Computed values

| Compound | Functional | DOS near EF (about ±0.4 eV) [states/eV per atom] |
|---|---|---|
| beta-Ti₃Au | PBEsol | 1.070 |